First-principles data

| compound | case | functional | remark | reaction energy from the separated reactants to the adsorbed products, with the surface annealed [eV] |
|---|---|---|---|---|
| bare TiN(100) | reaction SiMe2(nOct)(NMe2) → SiMe2(nOct)* + NMe2* (SiMe2(nOct)(NMe2) = (dimethylamino)dimethyl(octyl)silane), 1.78 nm² cell | rev-vdW-DF2//r²SCAN+rVV10 | not checked against measurements | -0.72 |